Relaxed structures from a DFT study of Mg on In's site next to Zr on In's site in In2O3 (Ia-3)

They can include metastable forms and reference structures, such as a clean host or a free molecule. Learned potentials proposed many of the starting structures, and made any amorphous part.

A periodic cell (In62MgO96Zr, charge +1, net moment 1 μB), relaxed in HSEsol:
160
Lattice="-10.0584 0 10.0584 -10.0584 0 -10.0584 0 -10.0584 -10.0584" pbc="T T T"
O -8.963 -8.942 -16.625
O -11.781 -8.754 -16.096
In -10.047 -7.476 -15.425
In -7.562 -9.714 -15.083
O -13.47 -8.841 -14.08
O -8.961 -8.494 -13.907
O -11.151 -6.564 -13.89
O -6.219 -8.955 -13.533
In -9.72 -10.054 -12.575
In -4.688 -10.054 -12.562
In -12.562 -7.531 -12.583
In -7.542 -7.546 -12.564
In -10.395 -5.016 -12.568
O -11.251 -8.953 -11.622
O -8.872 -6.131 -11.61
O -13.983 -8.51 -11.285
O -8.51 -8.87 -11.164
O -3.924 -8.502 -11.243
O -6.134 -6.583 -11.204
O -11.612 -6.215 -11.163
O -11.167 -3.479 -11.247
In -10.059 -7.542 -10.401
In -12.57 -9.714 -10.066
In -7.551 -5.373 -10.061
In -12.58 -4.692 -10.062
In -2.54 -9.699 -10.004
In -5.011 -7.564 -9.702
In -15.09 -7.544 -9.728
In -10.05 -2.531 -9.733
O -6.592 -8.851 -8.951
O -13.537 -6.222 -8.957
O -11.605 -1.203 -8.967
O -16.649 -8.873 -8.949
O -11.164 -8.504 -8.875
O -8.943 -6.583 -8.872
O -3.503 -6.184 -8.933
O -8.5 -3.849 -8.949
O -13.986 -3.483 -8.876
O -1.129 -8.499 -8.764
O -13.908 -8.954 -8.523
O -3.839 -8.913 -8.474
O -16.278 -6.136 -8.513
O -11.241 -3.927 -8.505
O -8.85 -1.115 -8.523
O -6.2 -6.088 -8.444
Mg -2.542 -7.492 -7.587
In -12.573 -2.523 -7.558
In -7.538 -2.521 -7.551
In -10.373 -0.023 -7.613
In -15.433 -10.052 -7.546
In -10.399 -10.053 -7.544
In -5.349 -10.044 -7.548
In -7.56 -7.555 -7.54
In -17.613 -7.538 -7.55
In -12.576 -7.543 -7.545
Zr -4.66 -5.059 -7.544
In -14.751 -5.034 -7.546
In -9.721 -5.035 -7.541
O -8.876 -8.956 -6.57
O -11.247 -6.136 -6.576
O -1.209 -6.143 -6.592
O -6.187 -3.964 -6.626
O -16.275 -3.926 -6.584
O -13.895 -1.129 -6.584
O -3.971 -6.51 -6.288
O -16.231 -8.511 -6.213
O -6.135 -8.496 -6.218
O -13.994 -6.589 -6.214
O -8.947 -3.469 -6.217
O -11.142 -1.481 -6.23
O -11.615 -8.869 -6.136
O -18.547 -6.208 -6.137
O -8.507 -6.214 -6.133
O -13.525 -3.843 -6.135
O -3.505 -3.849 -6.144
O -6.594 -1.194 -6.138
In -10.06 -7.547 -5.361
In -15.097 -2.526 -5.377
In -5.033 -2.488 -5.357
In -7.534 -9.719 -5.025
In -12.577 -5.376 -5.024
In -2.482 -5.367 -5.046
In -17.597 -4.684 -5.025
In -7.553 -4.691 -5.024
In -12.594 -0.423 -5.018
In -15.096 -7.545 -4.682
In -5.025 -7.521 -4.723
In -10.052 -2.513 -4.688
O -13.535 -8.866 -3.919
O -16.641 -6.215 -3.907
O -6.579 -6.212 -3.929
O -11.61 -3.84 -3.928
O -1.554 -3.828 -3.931
O -6.142 -3.475 -3.868
O -8.512 -1.184 -3.925
O -8.94 -8.505 -3.833
O -11.163 -6.588 -3.832
O -16.18 -3.482 -3.836
O -13.996 -1.556 -3.825
O -3.922 -1.545 -3.837
O -6.176 -8.941 -3.486
O -13.898 -6.132 -3.464
O -3.834 -6.137 -3.517
O -18.925 -3.922 -3.476
O -8.872 -3.925 -3.475
O -11.25 -1.12 -3.474
In -9.718 -10.053 -2.5
In -12.567 -7.553 -2.502
In -7.538 -7.542 -2.509
In -15.424 -5.037 -2.499
In -10.389 -5.043 -2.51
In -5.363 -5.029 -2.526
In -17.597 -2.517 -2.518
In -12.566 -2.531 -2.497
In -7.547 -2.513 -2.511
In -2.513 -2.502 -2.507
In -14.748 -0.007 -2.514
O -3.842 -3.926 -1.563
O -16.269 -1.108 -1.555
O -6.221 -1.103 -1.555
O -11.244 -8.96 -1.497
O -8.871 -6.145 -1.539
O -13.895 -3.93 -1.514
O -6.123 -6.58 -1.194
O -11.155 -3.491 -1.184
O -19.005 -1.559 -1.189
O -8.96 -1.549 -1.189
O -8.502 -8.871 -1.095
O -11.602 -6.235 -1.088
O -16.636 -3.844 -1.098
O -6.581 -3.843 -1.115
O -13.534 -1.196 -1.097
O -3.478 -1.179 -1.089
In -10.068 -7.562 -0.294
In -15.087 -2.52 -0.335
In -5.032 -2.511 -0.342
In -7.548 -5.364 -0.001
In -12.553 -4.711 0
In -17.589 -0.343 -0.012
In -7.544 -0.335 0.002
In -10.057 -2.511 0.34
O -8.52 -3.844 1.109
O -11.619 -1.185 1.103
O -8.96 -6.579 1.197
O -16.179 -1.557 1.187
O -6.133 -1.542 1.187
O -14.033 -3.522 1.252
O -11.272 -3.911 1.554
O -8.875 -1.1 1.552
In -9.745 -5.027 2.522
In -12.566 -2.491 2.524
In -7.546 -2.51 2.514
O -13.907 -1.101 3.479
O -8.956 -3.474 3.844
O -11.166 -1.546 3.849
O -6.571 -1.179 3.921
In -12.569 -0.33 5.039
In -10.052 -2.505 5.374
O -8.498 -1.182 6.139
O -11.242 -1.09 6.59

A periodic cell (In62MgO96Zr), relaxed in HSEsol:
160
Lattice="-10.0584 0 10.0584 -10.0584 0 -10.0584 0 -10.0584 -10.0584" pbc="T T T"
In -10.433 -10.022 -17.615
O -8.869 -8.96 -16.65
O -11.641 -8.861 -16.213
In -10.1 -7.561 -15.462
In -7.555 -9.714 -15.092
O -13.544 -8.864 -13.985
O -8.963 -8.503 -13.91
O -11.156 -6.589 -13.895
O -6.219 -8.955 -13.533
In -9.719 -10.054 -12.581
In -4.685 -10.056 -12.567
In -12.575 -7.543 -12.579
In -7.548 -7.547 -12.573
In -10.402 -5.03 -12.576
O -11.249 -8.955 -11.612
O -8.873 -6.134 -11.611
O -3.924 -8.501 -11.256
O -8.508 -8.871 -11.164
O -13.984 -8.505 -11.247
O -6.136 -6.584 -11.205
O -11.615 -6.217 -11.164
O -11.162 -3.478 -11.245
In -10.061 -7.544 -10.402
In -12.575 -9.713 -10.06
In -7.551 -5.372 -10.06
In -12.574 -4.689 -10.058
In -2.521 -9.69 -10.024
In -5.001 -7.566 -9.703
In -15.09 -7.542 -9.718
In -10.065 -2.506 -9.714
O -16.639 -8.873 -8.952
O -6.591 -8.853 -8.953
O -13.535 -6.218 -8.952
O -8.503 -3.844 -8.952
O -11.621 -1.192 -8.956
O -11.16 -8.503 -8.871
O -1.126 -8.483 -8.869
O -8.941 -6.584 -8.874
O -3.5 -6.189 -8.932
O -13.985 -3.479 -8.873
O -13.899 -8.956 -8.503
O -3.839 -8.922 -8.486
O -16.274 -6.134 -8.506
O -11.243 -3.929 -8.506
O -8.88 -1.098 -8.503
O -6.198 -6.092 -8.444
Mg -2.491 -7.57 -7.559
In -15.429 -10.055 -7.544
In -10.4 -10.057 -7.545
In -5.344 -10.046 -7.549
In -7.554 -7.558 -7.541
In -17.608 -7.541 -7.541
In -12.575 -7.542 -7.542
Zr -4.647 -5.081 -7.54
In -14.749 -5.028 -7.542
In -9.717 -5.03 -7.545
In -12.571 -2.515 -7.541
In -7.553 -2.508 -7.547
O -8.875 -8.958 -6.577
O -11.243 -6.135 -6.582
O -1.223 -6.149 -6.604
O -6.179 -3.968 -6.633
O -16.278 -3.925 -6.578
O -13.901 -1.116 -6.578
O -3.977 -6.53 -6.276
O -16.191 -8.511 -6.214
O -6.135 -8.501 -6.215
O -13.985 -6.584 -6.212
O -8.934 -3.482 -6.213
O -11.156 -1.56 -6.222
O -11.613 -8.873 -6.135
O -18.571 -6.223 -6.127
O -8.503 -6.219 -6.137
O -3.496 -3.862 -6.146
O -13.536 -3.847 -6.133
O -6.581 -1.201 -6.135
In -10.06 -7.547 -5.367
In -15.087 -2.512 -5.367
In -5.029 -2.502 -5.366
In -7.539 -9.721 -5.026
In -12.575 -5.37 -5.027
In -2.479 -5.391 -5.048
In -17.606 -4.696 -5.029
In -7.548 -4.693 -5.029
In -12.565 -0.321 -5.046
In -15.09 -7.545 -4.684
In -5.024 -7.541 -4.703
In -10.062 -2.511 -4.692
O -13.537 -8.872 -3.93
O -16.639 -6.216 -3.908
O -6.58 -6.216 -3.928
O -11.613 -3.843 -3.921
O -1.557 -3.842 -3.933
O -6.138 -3.48 -3.868
O -8.503 -1.19 -3.929
O -8.953 -8.506 -3.843
O -11.164 -6.582 -3.847
O -16.187 -3.481 -3.836
O -3.922 -1.553 -3.841
O -13.979 -1.548 -3.838
O -6.217 -8.951 -3.476
O -13.901 -6.132 -3.467
O -3.836 -6.13 -3.511
O -18.928 -3.927 -3.473
O -8.873 -3.925 -3.478
O -11.247 -1.102 -3.478
In -9.719 -10.057 -2.511
In -12.566 -7.552 -2.518
In -7.545 -7.544 -2.511
In -15.426 -5.034 -2.5
In -10.395 -5.034 -2.515
In -5.365 -5.031 -2.523
In -17.6 -2.515 -2.514
In -12.572 -2.51 -2.514
In -7.546 -2.513 -2.517
In -2.511 -2.51 -2.508
In -14.749 0 -2.517
O -11.248 -8.959 -1.559
O -3.843 -3.926 -1.559
O -6.218 -1.105 -1.557
O -8.874 -6.139 -1.549
O -13.899 -3.924 -1.52
O -16.274 -1.106 -1.548
O -6.129 -6.578 -1.191
O -11.162 -3.479 -1.187
O -19.012 -1.557 -1.187
O -8.955 -1.55 -1.189
O -8.504 -8.873 -1.102
O -11.609 -6.222 -1.111
O -16.638 -3.845 -1.097
O -6.582 -3.842 -1.114
O -13.539 -1.194 -1.09
O -3.474 -1.178 -1.098
In -10.068 -7.557 -0.319
In -15.09 -2.516 -0.334
In -5.027 -2.509 -0.341
In -7.549 -5.366 0.001
In -12.558 -4.712 -0.006
In -17.609 -0.34 0.004
In -7.543 -0.337 0.001
In -10.056 -2.515 0.338
O -8.519 -3.844 1.11
O -11.618 -1.187 1.103
O -8.949 -6.576 1.189
O -14.032 -3.527 1.25
O -16.187 -1.558 1.191
O -6.136 -1.545 1.185
O -11.267 -3.917 1.548
O -8.875 -1.102 1.551
In -9.747 -5.047 2.525
In -12.563 -2.502 2.519
In -7.546 -2.514 2.516
O -13.9 -1.114 3.474
O -8.961 -3.48 3.841
O -11.163 -1.553 3.844
O -6.578 -1.182 3.919
In -12.569 -0.339 5.034
In -10.055 -2.518 5.372
O -8.504 -1.188 6.136
O -11.243 -1.107 6.58
